We ran rev-vdW-DF2//r²SCAN+rVV10 on the etch step *GaF + *N + HF(g) + H2O(g) → *GaF-F + *N-H + H2O(g), where F is shared with Ga (HF splitting its H-F bond over GaF and N, with H2O as the proton's relay) on GaN(0001) with three F for every four top Ga atoms (four-coordinate nitrogen site, initial bond distances to gallium 1.95, 1.97, 1.98 and 1.99 Å, 1.05 nm² cell) (remark: not checked against measurements; a barrierless path may exist; a higher saddle may lie on the way; a lower path may exist; other bonds change too; the barrier may be largely the molecule's release from another site; the polar slab has an unscreened field; the saddle covers only a later part of the step) and found that its intrinsic activation energy (relative to the adsorbed reactant) is 2.32 eV and its transition-state energy relative to the separated reactants is -0.49 eV.
When the band of the bend of OH bonded to Si (mixed with the Si-O stretch of OH bonded to Si; the lower in wavenumber of 2 such; 3 modes per cell) at the reacting site after the step O-H* + HfCl4 → O-HfCl3* + HCl on a-SiO2 surface at a coverage of 4.1 OH/nm² (in-plane cell area of 1.5 nm²) is calculated with r²SCAN+rVV10 (remark: one small patch, and a learned potential made the glass; the product may have lower forms), the proportion of the band due to the named motion is 58 %.
We ran DD-r²SCAN on the C_i-H_i associate in C in Fd-3m, no. 227 (μ_tot(q = +1) = 0 μB, μ_tot(q = 0) = 1 μB) and found that its transition level ε(+/0) measured from the VBM is 1.10 eV and its transition level ε(+/0) measured down from the CBM is 4.49 eV.
When the reaction Pt(acac)2(g) + 3/2 SiH4(g) → Pt(s) + 3/2 SiH3OC(CH3)(CHC(CH3)(O))(g) + 1/2 CH3C(CH2)OH(g) + 1/4 C2H4(g) + 1/2 HCHO(g) (acac: acetylacetonate) is calculated with optB88-vdW//rev-vdW-DF2 (remark: this method missed its lab check, putting depositions too far uphill), the reaction energy from total electronic energies is -1.05 eV, the reaction free energy at 200 °C with each gas at 1 bar is -1.41 eV, the reaction free energy at 300 °C with each gas at 1 bar is -1.50 eV and the reaction free energy at 400 °C with each gas at 1 bar is -1.59 eV.
We ran r²SCAN on C on Ge's site next to P on Ge's site in diamond-cubic Ge in Fd-3m (net spin 0 μB at charge +1 and 1 μB at charge 0) (remark: a lower electronic state was found; the pair isn't bound at some charges; one vibration describes it poorly; such values missed their lab check) and found that its SHR in charge state +1, from the geometry of charge state 0 is 17, its ħΩ (charge +1, +1/0 configuration coordinate) is 32 meV and its ħΩ (charge 0, +1/0 configuration coordinate) is 14 meV.
When Al(Me-amd)Cl adsorbed on Al/Ru-terminated RuAl(110) (Me-amd: N,N'-dimethylacetamidinate) is calculated with rev-vdW-DF2, the r(C–C) within the adsorbate is 1.49 Å and the length of the Al–Cl bond in the adsorbed state is 2.16 Å.
We ran r²SCAN+rVV10 on rescaled r²SCAN geometries on C bound to a monovacancy in Re in P63/mmc, no. 194 (C coordinated by 5 Re, vacancy formation energy included, C from CH4 releasing H2) (remark: not checked against measurements) and found that its heat of solution without zero-point correction is 4.18 eV and its solution energy E_sol with r²SCAN ZPE is 3.63 eV.
We ran rev-vdW-DF2 on an ordered monolayer of the sulfonic acid C18H38O3S (R-SO3H → RSO3* + H*, R = octadecyl, H* on a surface anion) on bare rutile TiO2(110) (2.61 molecules per nm², 1 per cell) (remark: sensitive to the slab's thickness) and found that its number of tail bonds in the gauche conformation is 0 per cell, its average number of bonds between adsorbate and surface, Nb is 2 per molecule and its average length of the bonds between the molecule's oxygen and surface titanium is 2.09 Å.
When Ru randomly substituted for Al in Al3 Sc1 in Pm-3m, no. 221 (8% of Al sites, equivalent to 5.8 per 100 total lattice sites, no thermal vibrations, isotropic average) is calculated with PBEsol + Kubo-Greenwood, the residual (zero-temperature) resistivity is 114 μΩ·cm and the residual resistivity per unit defect concentration is 20 μΩ cm per % of sites.
We ran r²SCAN ΔSCF on r²SCAN+rVV10 geometries on an O atom (bonded to C and Si; accepting an H bond from O) of intact adsorbed SiPh(OMe)3 on amorphous Al2O3 with 7.2 OH per nm² (coverage 0.45 per nm²) (remark: its lab check passed, but had no case like this; one small patch, and a learned potential made the glass; the surface is metastable, as it has a lower form) and found that its BE(O 1s) relative to E_vac of the surface prior to adsorption (single-line experimental calibration) is 538.24 eV, its ΔBE(O 1s) vs. the substrate peak is 2.21 eV, its initial-state contribution to the O 1s core-level shift relative to the substrate peak is 1.72 eV and its final-state term of ΔEB(O 1s) relative to the substrate peak is 0.49 eV.
When the reaction Ru(Me-amd)2(CO)2* → Ru(Me-amd)(CO)2* + Me-amd* on Ru(0001) precovered with 5.0 CH3 per nm² (1.59 nm² cell, Me-amd: N,N'-dimethylacetamidinate) is calculated with rev-vdW-DF2 (remark: this method missed its lab check on clean surfaces' barriers; any barrier to entering the layer is left out; DFT didn't follow the whole path), the apparent activation energy relative to the gas-phase reactant is -1.55 eV.
We ran r²SCAN on the Bi_Hf defect in hafnon (HfSiO4) (μ_tot(q = +1) = 0 μB, μ_tot(q = 0) = 1 μB) (remark: such values missed their lab check) and found that its emission FWHM at 0 K for electron capture in charge state +1 is 0.62 eV.
We ran r²SCAN on an In atom (with a share of the trapped electrons; neighbours O at 2.06, 2.14, 2.15 and 2.45 Å; nearest metal In at 2.85 Å; 2.05 Å from the defect) at an O vacancy (charge 0; the missing O was bonded to 3 In and 1 Zn; nearest metals In at 2.1 Å, In at 2.1 Å, Zn at 2.6 Å, In at 2.9 Å and Zn at 3.7 Å) in amorphous indium gallium zinc oxide with an atomic ratio of In:Ga:Zn = 10:1:1 (remark: not checked against measurements; a learned potential made the glass; with the core hole its sign may differ) and found that its initial-state ΔBE(In 1s) vs. the In mean in the defect-free film is 0.23 eV and its initial-state indium 1s core-electron binding energy minus that of the same atom without the defect is 0.15 eV.
We ran r²SCAN on diffusion of B within the plane of the Σ3 (112)/[1-10] symmetric tilt GB of FCC Ir (remark: this method missed its lab check) and found that its segregation energy from the Ir lattice interior, most stable bulk site as reference (negative = stable segregation) is -1.59 eV.
When an O atom (bonded to 1 In and 2 Ga at 1.84 to 2.21 Å) in amorphous In-Ga oxide (In:Ga = 1:2) (defect-free, quenched sample 5) is calculated with HSE06 on r²SCAN geometries (remark: such values missed their lab check; a learned potential made the glass), the nuclear quadrupole coupling constant C_Q of ¹⁷O is 6.35 MHz.
We ran binary-encounter-Bethe (BEB) theory on G0W0 levels//ωB97X-D3(BJ) on gaseous Si(SiMe3)F3 (name: trifluoro(trimethylsilyl)silane) (remark: not checked against measurements) and found that its Maxwellian EII rate coefficient at kT_e = 2 eV is 2e-16 m³/s, its Maxwellian EII rate coefficient at kT_e = 3 eV is 2.1e-15 m³/s, its Maxwellian EII rate coefficient at kT_e = 5 eV is 1.7e-14 m³/s and its Maxwellian EII rate coefficient at kT_e = 10 eV is 1.1e-13 m³/s.
When the Rh_Ti defect in ordered PbZr0.5Ti0.5O3 in R3m, no. 160 is calculated with r²SCAN, the distance between Rh and its nearest neighbor O in the +2 charge state is 1.91 Å, the Rh off-site displacement, q = +2 is 0.11 Å, the distance between Rh and its nearest neighbor O in the +1 charge state is 1.86 Å, the Rh off-site displacement, q = +1 is 0.12 Å, the distance between Rh and its nearest neighbor O in the 0 charge state is 1.97 Å and the Rh off-site displacement, q = 0 is 0.11 Å.
We ran RPBE on r²SCAN geometries on interstitial Rh (Rh_i) diffusion in W in Pm-3n, no. 223 (remark: not checked against measurements; activation energies built on it missed their lab check) and found that its Em (3D) is 0.44 eV.
We ran r²SCAN on NbN in Fm-3m (in tension along [211], other stresses relaxed) (remark: in r2SCAN the structure is unstable, or nearly so, even before it's strained) and found that its ε_trans along [01-1] at ε_axial = +27.5% is -4.6 %.
When Sb migration by the vacancy mechanism in TiC in Fm-3m (on C's site, paired with a vacancy of C) is calculated with optB86b-vdW on r²SCAN geometries (remark: the same calculation in r2SCAN missed its lab check), the diffusion activation energy at constant vacancy concentration is 2.80 eV.
We ran HSE06 on r²SCAN geometries on an O atom (bonded to 3 In and 1 Ga; 3.27 Å from the defect) at interstitial H (charge +1; as a hydroxyl; nearest metals Ga at 2.4 Å, Zn at 2.5 Å, In at 2.6 Å, In at 3.1 Å and Zn at 3.1 Å) in a-InGaZnO4 obtained at a quenching rate of 3 K ps⁻¹ (remark: such values missed their lab check; a learned potential made the glass) and found that its nuclear quadrupole coupling constant C_Q of ¹⁷O is 3.11 MHz.
We ran RPBE on a single In adatom at a densely packed step edge of Ni(100) and found that its d(Ni)_min at the bottom of the step is 2.66 Å, its net Bader charge at the bottom of the step is 0.37 e and its magnitude of the Hirshfeld spin moment at the step's foot is 0.08 Bohr magnetons.
We ran r²SCAN on HSE06 geometries on the Ga_Hf-V_O associate in ordered Hf0.5Zr0.5O2 in Pc, no. 7 (polar orthorhombic phase, Hf and Zr in alternate (001) planes, charge +2, spin 1/2, on the O site with 2 Hf and 1 Zr at a mean 2.11 Å, about C1 symmetry, nucleus: Hf with 7 O at 2.01 to 2.41 Å, 2.41 Å from the atom with the most spin) (remark: the isotropic part lacks core polarization) and found that its ¹⁷⁷Hf Fermi contact hyperfine interaction is -9.57 MHz and its ¹⁷⁷Hf dipolar HFC A_dip (A∥ = A_iso + 2A_dip) is -0.68 MHz.
We ran DD-RSH-CAM on the As_i defect in orthorhombic Sb2Se3 (remark: a lower state may be missing; a further charge may be stable; this method missed its lab check) and found that its upper limit of the stable charge-state range is 3 e.
We ran r²SCAN+rVV10 on ZrCl4/SrO-terminated tetragonal SrTiO3(001) (clean) (molecular adsorbate, areal density 0.83 nm⁻²) (remark: the real surface's reconstruction is left out; a bond of the surface opens) and found that its surface distortion energy is 1.61 eV, its adsorbate strain energy (distortion/interaction analysis) is 2.54 eV, its ΔE_int of the deformed adsorbate and slab is -8.74 eV, its non-local dispersion part of the adsorption energy is -0.41 eV, its ΔZPE_ads is 0.03 eV and its highest harmonic vibrational frequency of the adsorbate is 768 cm^-1.
When an added F atom (bonded to 2 Zr at 2.09 to 2.10 Å with an angle of 142°; 2.5 Å into the orthorhombic Hf0.5Zr0.5O2 from the electrode's outer plane that the polarization points towards) at interstitial F (2.5 Å into the orthorhombic Hf0.5Zr0.5O2 from the electrode's outer plane that the polarization points towards) in a stack of slab of orthorhombic Hf0.5Zr0.5O2 between the (001) faces of two tungsten electrodes, with a further 6.0 O atoms per square nanometre is calculated with LAK ΔSCF on r²SCAN geometries (remark: atoms' shifts narrowly missed their lab check; one small model of the interface; the stack has a lower, rebuilt form; includes a wider rearrangement of the stack; the oxide's binding energies are probably too high), the F 1s XPS peak position in binding energy (EF = 0, calibrated to one measured peak) is 685.41 eV.
When the La_Zr-Nb_Zr associate in monoclinic ZrO2 in P21/c, no. 14 (charge -1, spin 1/2, about C1 symmetry, nucleus: O with 1 Zr at 2.02 Å, 1 Nb at 2.03 Å and 1 La at 2.41 Å, 2.03 Å from the atom with the most spin) is calculated with HSE06, the ¹⁷O principal hyperfine coupling constant (smallest in magnitude) is -4.59 MHz, the ¹⁷O HFC principal value Aii (second largest in magnitude) is 7.32 MHz, the principal component of A(¹⁷O) with the largest absolute value is 8.51 MHz and the core-polarization contribution to the ¹⁷O isotropic hyperfine coupling constant is 1.37 MHz.
When CCC on the Co/Si-terminated (110) surface of CoSi2 is calculated with r²SCAN+rVV10//rev-vdW-DF2 (remark: the same calculation in rev-vdW-DF2 missed its lab check), the formation energy ΔEf with respect to gaseous CH4 and H2 is 5.88 eV.
We ran PBEsol on HSE06 geometries on Si on B's site next to interstitial H in BN in F-43m (charge +1, spin 1/2, about C3v symmetry) (remark: this charge is never the stable one) and found that its summed spin population Σρ(B) is 0.13 electrons, its summed spin population Σρ(H) is 0.43 electrons, its summed spin population Σρ(N) is 0.40 electrons and its summed spin population Σρ(Si) is 0.04 electrons.
When single V atom on freestanding 1H-MoTe2 monolayer with an Te divacancy formed by removing the top and bottom Te atoms of one column (adsorbed state, relaxed) is calculated with r²SCAN+rVV10, the QTAIM charge of V is 0.64 e, the Hirshfeld-partitioned spin magnetization on V is 0.07 Bohr magnetons, the total magnetic moment is 1 Bohr magnetons and the nearest-neighbour V–Mo distance is 2.38 Å.
When Ca/Ge co-doped zinc-blende GaN (4.17% Ca and 4.17% Ge, as fractions of cation sites) (stress-free, Ga44Ca2Ge2N48 SQS supercell, one configuration) is calculated with PBEsol (remark: not checked against measurements), the energy relative to the wurtzite phase is 25.3 meV per formula unit.
We ran PBEsol on HSE06 geometries on Li on Mg's site next to N on O's site in MgO in Fm-3m (charge -1, spin 1/2, about C4v symmetry, nucleus: Li with 5 O at 2.04 to 2.17 Å and 1 N at 2.23 Å, part of the defect, 2.23 Å from the atom with the most spin) and found that its ⁷Li isotropic hyperfine coupling constant is 5.67 MHz, its lithium-7 axial hyperfine parameter (A∥ − a_iso)/2 is 3.23 MHz, its nuclear quadrupole coupling constant of lithium-7 is 0.00 MHz and its N↑ − N↓ in the atom's Voronoi cell is 0.032 electrons.